{"compound": "cubic AlRu", "space_group": "Pm-3m", "system": "substrate-free layer, 1.9 nm thick, parallel to the (110) plane, 9 ML, T = 300 K, I ∥ [001]", "method": "RPBE on rescaled r2SCAN geometries", "remark": "not checked against measurements; functionals differ widely on its moments", "width-normalized ballistic conductance at ΔEF = -0.2 eV [G₀/nm]": 29.4, "width-normalized ballistic conductance at ΔEF = -0.1 eV [G₀/nm]": 29.3, "width-normalized ballistic conductance at ΔEF = +0.1 eV [G₀/nm]": 27.2, "width-normalized ballistic conductance at ΔEF = +0.2 eV [G₀/nm]": 23.2}
{"compound": "an extra B atom in amorphous Ta2N", "system": "mean over cells, without zero-point energy", "method": "r²SCAN", "remark": "not checked against measurements; an unconverged hop may be higher; for H in metallic glasses such barriers are mostly above the measured ones; a learned potential made the glass", "activation energy of permeation (per atom, from α-rhombohedral B) [eV]": 1.70, "energy barrier to diffusion E_diff [eV]": 3.19}
{"compound": "α-cristobalite SiO2(101) with 2.4 OSiMe3 and 2.4 OH per nm²", "system": "O atom (in C3H6O2; bonded to C, and to Si of the surface) of reacted EtCOOH (turned into C4H9O2 (with CH3 from the slab, on Si)), coverage 0.61 per nm²", "method": "r2SCAN on r2SCAN+rVV10 geometries", "remark": "one of several forms of this termination; other products may be lower", "Bader charge on O in the ground state [e]": -1.41, "q_Bader(O) with the core hole (hole charge included) [e]": -0.80, "adsorbate Bader electron gain in the core-hole state (overstates charge transfer)": 0.34}
{"compound": "non-crystalline Al2O3 on the (-201) plane of beta-phase Ga2O3", "system": "Ga atom (bonded to 1 H at 1.74 Å and 3 O at 1.79 to 1.82 Å; bonded to the added H; 0.6 Å into the β-Ga2O3 from the interface) at an O vacancy with added H (charge +1; 1.0 Å into the β-Ga2O3 from the interface) in a stack", "method": "HSE06", "remark": "one small model of the interface; the glass has partly ordered", "ground-state IAO charge of Ga [e]": 1.06}
{"compound": "HMe-amd adsorbed on Al/Ir-terminated IrAl(110)", "system": "HMe-amd: N,N'-dimethylacetamidine", "method": "RPBE//rev-vdW-DF2", "remark": "the same calculation in rev-vdW-DF2 missed its lab check", "E_ads (negative if bound) [eV]": -0.07, "formation energy relative to CH4(g), NH3(g) and H2(g) [eV]": 5.25}
{"compound": "bare Cu(111) slab", "system": "reaction [C5H7O2]* + Hf(NMe2)4 → NMe2* + [C5H7O2]Hf(NMe2)3* (Hf(NMe2)4 = tetrakis(dimethylamido)hafnium) at a full inhibitor layer of acetylacetone (enol) (bound by Hacac → C5H7O2* + ½ H2; 2.7 per nm²), 1.48 nm² supercell, gas pressure 10 Pa", "method": "transition-state theory on rev-vdW-DF2//r2SCAN+rVV10", "remark": "not checked against measurements; an unconfirmed saddle; includes a rearrangement of the surface; with estimated vibrations", "Arrhenius activation energy for reaction from the adsorbed state (250 °C) [eV]": 0.85, "log10 of the surface reaction rate constant relative to the adsorbed state, k in s⁻¹, T = 250 °C": 4.9, "log10 of the forward turnover frequency in s⁻¹ at 250 °C, neglecting the reverse reaction": -3.3}
{"compound": "gaseous ScOCl", "system": "name: chlorooxoscandium", "method": "ωB97X-D3(BJ)", "zero-point energy [eV]": 0.096}
{"compound": "the reaction HCl* + O* → OH* + Cl* on Ru(0001)", "method": "optB88-vdW//rev-vdW-DF2", "remark": "not checked against measurements", "reaction energy with each species adsorbed separately [eV]": -1.22}
{"compound": "corundum (Al2O3)", "system": "iron at an interstitial site, charge +3, spin 1/2, about Ci symmetry, nucleus: Al with 6 O at 1.80 to 2.10 Å, 2.85 Å from the atom with the most spin, mean of 2 alike, the higher in isotropic coupling's size of 2 such", "method": "DD-PBE0 on HSE06 geometries", "remark": "the isotropic part lacks core polarization", "²⁷Al isotropic hyperfine coupling constant [MHz]": 6.34, "²⁷Al anisotropic hyperfine constant b (A∥ = a + 2b) [MHz]": 1.19}
{"compound": "reaction Si2Cl6* → 2 SiCl3* on Si-terminated C49-TiSi2(021) (axes a < c < b)", "method": "r2SCAN+rVV10//rev-vdW-DF2", "remark": "the same calculation in rev-vdW-DF2 missed its lab check; only an estimate, as no saddle converged; further bonds break past the saddle", "Ea from the adsorbed reactant [eV]": 0.84, "saddle-point energy with respect to the gaseous reactant [eV]": 0.35}
{"compound": "gas-phase reaction CuCp(PF3) → CuCp + PF3", "method": "a collision-limit estimate on r2SCAN-D4//PBE0-D3(BJ)", "remark": "not checked against measurements", "upper-bound log10 k(p→∞) at 200 °C, with k in s⁻¹": -6.7, "upper-bound log10 k(p→∞) at 300 °C, with k in s⁻¹": -2.2, "upper-bound log10 k(p→∞) at 400 °C, with k in s⁻¹": 1.0}
{"compound": "thermal ALD of RuSi using Ru3(CO)12 followed by Si2H6 on Ru/Si-terminated CsCl-type RuSi(110)", "system": "doses: 10 Pa for 2 s then 100 Pa for 10 s, with 5 s purges", "method": "a mean-field microkinetic model on optB88-vdW//rev-vdW-DF2 (worse than guessing on published processes)", "remark": "this model missed its lab check; growth from the precursor alone may be false; the model has no sink for the precursor's carbon, so any that stays limits growth; unlimited, CVD-like growth from an endless supply of gas, off the film's composition", "net growth per cycle (GPC) of Ru at 300 °C [atoms/nm²]": 74000, "net growth per cycle (GPC) of Si at 300 °C [atoms/nm²]": 110000}
{"compound": "orthorhombic GeSe", "system": "nitrogen at an interstitial site", "method": "DD-RSH-CAM", "remark": "a charge may not be stable; a lower state may be missing; this method missed its lab check", "(3-/-) level relative to the valence band maximum [eV]": 1.17, "(3-/-) level's depth below the conduction band minimum [eV]": 0.12}
{"compound": "monoclinic HfO2", "system": "defect pair of a tin-on-hafnium substitution and hydrogen at an interstitial site, charge 0, spin 1/2, about C1 symmetry, nucleus: O with 3 Hf at 2.11 to 2.25 Å and 1 Sn at 2.18 Å, 2.18 Å from the atom with the most spin", "method": "HSE06", "remark": "this charge is never the stable one", "Fermi contact hyperfine coupling a_iso of ¹⁷O [MHz]": -50.6, "¹⁷O anisotropic hfi parameter (A∥ − a)/2 [MHz]": -6.10, "e²qQ/h for ¹⁷O [MHz]": -1.92, "ηQ": 0.22, "integrated spin magnetization in the atom's Voronoi volume [electrons]": 0.047, "local s-channel spin population (PAW-sphere projection) [electrons]": 0.006}
{"compound": "the gas-phase dissociative electron attachment e⁻ + CuH2 → CuH⁻ + H", "method": "ωB97M-V//ωB97X-D3(BJ)", "remark": "not checked against measurements; the double hybrid and the other functionals disagree", "thermochemical reaction threshold ΔE(0 K) [eV]": 0.98}
{"compound": "hexagonal InNiY", "space_group": "P-62m", "system": "structure optimized with r2SCAN", "method": "r2SCAN + spin-orbit coupling + Boltzmann transport with a constant mean free path", "remark": "the same calculation in r2SCAN missed its lab check; so anisotropic that a polycrystal's value can lie far from the mean", "ordinary low-field Hall coefficient RH for B ∥ a at 295 K (negative for electrons) [×10⁻¹⁰ m³/C]": 0.952, "low-field ordinary Hall coefficient RH at 295 K for B ∥ c [×10⁻¹⁰ m³/C]": 4.99, "direction-averaged ordinary low-field Hall coefficient RH at 295 K (negative for electrons) [×10⁻¹⁰ m³/C]": 2.30}